DFT results

hybrid DFT (HSE06) gives a Ga vacancy near the interface of amorphous SiO2 on amorphous InGaZnO4 (model 2) (a-InGaZnO$_{4}$ side of interface 1, d = 2.4 Å) (remark: one site in one model; a metastable level; the defect moves or rebonds away from this site; includes a wider rearrangement of the stack; the carrier is trapped on other atoms nearby; this method missed its lab check) a (-2/-3) charge transition level above the VBM of amorphous InGaZnO$_{4}$ of 1.61 eV. DFT (r2SCAN) predicts that substitutional C on an O site with added F near the amorphous HfO$_{2}$/amorphous InGaZnO$_{4}$ interface (a-InGaZnO$_{4}$ side of interface 1, d = 0.9 Å) (remark: one site in one model; one charge is only metastable; includes a wider rearrangement of the stack; the same calculation in HSE06 missed its lab check) has a (+1/0) charge transition level above the VBM of amorphous InGaZnO$_{4}$ of 3.52 eV, a (+1/-1) charge transition level above the VBM of amorphous InGaZnO$_{4}$ of 3.03 eV and a (0/-1) charge transition level above the VBM of amorphous InGaZnO$_{4}$ of 2.54 eV. TASK predicts that an O vacancy with 2 N in place of 2 O beside it near the interface of amorphous Al2O3 on amorphous InGaZnO4 (0.2 Å into the amorphous InGaZnO4 from interface 1) (remark: one site in one model; involves a charge at which two N have bonded as N2 or its anion; the defect moves or rebonds away from this site; includes a wider rearrangement of the stack; an unsure charge correction; the same calculation in HSE06 missed its lab check) has a (+3/0) charge transition level above the VBM of amorphous InGaZnO$_{4}$ of 1.81 eV.